Computed values

Calculations on Pb3Mg2S3Se2 (R-3m, No. 166) (biaxially strained by +1% in the (10-10) plane) with HSE06 yield a lowest Γ-point phonon frequency excluding acoustic modes (imaginary reported as negative) of 31.72 1/cm.

Calculations on Pb3HgSe4 (P4/mmm) with r2SCAN yield a lowest Γ-point phonon frequency excluding acoustic modes (imaginary reported as negative) of -37.76 1/cm.

With r2SCAN, we obtain for YCaB2O6 (R-3, No. 148) (lattice parameters set to BaYB2O6 values) a lowest Γ-point phonon frequency excluding acoustic modes (imaginary reported as negative) of 93.62 1/cm.

Calculations on AlZn2PdY (Imm2, No. 44) with PBEsol yield a lowest Γ-point phonon frequency excluding acoustic modes (imaginary reported as negative) of 103.1 1/cm.

Calculations on TiIrPtFe (Pmmm) with r2SCAN (remark: doubtful) yield a lowest Γ-point phonon frequency excluding acoustic modes (imaginary reported as negative) of 99.28 1/cm.

Calculations on ordered Sn0.375Ge0.625 (P-4m2, No. 115) (biaxially strained by -1.5% in the (110) plane) with PET-MAD-S 1.6 (machine-learned potential) yield a lowest Γ-point phonon frequency excluding acoustic modes (imaginary reported as negative) of 44.82 1/cm.

Calculations on ZnAgLi2 (P4/mmm, No. 123) (P = 6 GPa) with PET-OMat-S (machine-learned potential) yield a lowest Γ-point phonon frequency excluding acoustic modes (imaginary reported as negative) of 113.5 1/cm.

With PBEsol, we obtain for AlLiS2 (P-3m1, No. 164) a lowest Γ-point phonon frequency excluding acoustic modes (imaginary reported as negative) of 195.4 1/cm, an average high-frequency dielectric constant of 5.994, an average lattice thermal conductivity at 300 K of 6.151 W m⁻¹ K⁻¹, a phonon thermal conductivity perpendicular to the c-axis at 300 K of 7.864 W m⁻¹ K⁻¹, a c-axis lattice thermal conductivity at 300 K of 2.725 W m⁻¹ K⁻¹ and a Tr(κ_L)/3 at 300 K with zero isotopic mass variance of 6.223 W m⁻¹ K⁻¹.

Calculations on Ni3InSn2 (P6/mmm) (+3% biaxial strain in the (0001) plane) with SG4 yield a lowest Γ-point phonon frequency excluding acoustic modes (imaginary reported as negative) of 83.74 1/cm.

Calculations on NiPtSn2 (P-3m1) (on the lattice of NiPtBi2) with SevenNet-0 (machine-learned potential) yield a lowest Γ-point phonon frequency excluding acoustic modes (imaginary reported as negative) of 42.21 1/cm.

With HSE06, we obtain for NbIrPb (F-43m) a lowest Γ-point phonon frequency excluding acoustic modes (imaginary reported as negative) of 162.7 1/cm.

With HSE06, we obtain for B1 GaN (ε_biax = -3% in the (111) plane, all other strains zero) a lowest Γ-point phonon frequency excluding acoustic modes (imaginary reported as negative) of 337.2 1/cm.

With r2SCAN, we obtain for Ga4BAs5 (R3m) (+1% uniaxial strain along [11-20], other dimensions held) a lowest Γ-point phonon frequency excluding acoustic modes (imaginary reported as negative) of 49.04 1/cm.

With PBEsol, we obtain for BaMgSe2 (Cmcm) (on the lattice of BaMgS2) a lowest Γ-point phonon frequency excluding acoustic modes (imaginary reported as negative) of -54.85 1/cm.

With PET-MAD-S 1.6 (machine-learned potential), we obtain for AlZn2LiSe4 (I-4, No. 82) a lowest Γ-point phonon frequency excluding acoustic modes (imaginary reported as negative) of 77.85 1/cm.

With HSEsol, we obtain for Y2Ru2Zn (Immm) (+3.6% shear strain between [010] and [100]) a lowest Γ-point phonon frequency excluding acoustic modes (imaginary reported as negative) of 111.3 1/cm.